Simulation summary

Formula, Symmetry, Functional, Result
triclinic EuMoO4Cl, "P-1, no. 2", the free ion's multiplets, free f ion's effective moment at 300 K 3.1 μB
tetragonal Ta3Rh4Al, "P4/mmm, no. 123", DFT (PBE), formation energy -0.6 eV/atom